Computed values

[r2SCAN] Sr2Ni2GeP (space group P21), (110) surface, no spin: surface formation energy = 0.98 J m-2